Within DD-PBE0 on HSE06 geometries, Cu on Ga's site in wurtzite GaN [P63mc] (charge +1, spin 3/2, about C3v symmetry, nucleus: Ga with 4 N at 1.93 to 1.98 Å, 3.2 Å from the atom with the most spin, mean of 3 alike) is found to have a nuclear quadrupole coupling constant (NQCC) of gallium-69 of 12.6 MHz and a spin density integrated over the atom's Voronoi cell of 0.002 electrons.
Within DFT-HSE06, the O_i–H_i pair in indium gallium zinc oxide (InGaZnO4) [P2/m, No. 10] (Ga and Zn ordered in rows, charge 0, spin 1/2, about C1 symmetry, nucleus: Ga with 4 O at 1.82 to 1.86 Å, 1.82 Å from the atom with the most spin) (remark: this charge is never the stable one) is found to have a nuclear quadrupole coupling constant (NQCC) of gallium-69 of -14.9 MHz, an electric field gradient asymmetry parameter of 0.70, a spin density integrated over the atom's Voronoi cell of -0.006 electrons, a s contribution to the site's PAW-sphere spin magnetisation of -0.004 electrons, a Np↑ − Np↓ in the atom's PAW sphere of -0.005 electrons and a d-projected spin magnetization within the atom's PAW sphere of 0.005 electrons.
The N_O–N_O pair in beta-Ga2O3 (charge +1, spin 1/2, on the O site with 3 Ga at a mean 1.87 Å and the O site with 3 Ga at a mean 1.87 Å, about C2h symmetry, nucleus: Ga with 4 O at 1.83 to 1.86 Å, 4.16 Å from the atom with the most spin, mean of 4 alike) was studied in r²SCAN on HSE06 geometries (remark: this charge is never the stable one), where its nuclear quadrupole coupling constant (NQCC) of gallium-69 equals 16.2 MHz and its spin density integrated over the atom's Voronoi cell equals 0.000 electrons.